crystal  space group  case  theory  magnetic moment of Ir in the lowest-energy state [Bohr magnetons]  ΔV_rel (ground state) [Å^3]  closest Ir-Ti contact in the lowest-energy structure [Å]
hexagonal Ti  P63/mmc, no. 194  diffusion of interstitial iridium  DFT (r2SCAN)  0  16.1  2.35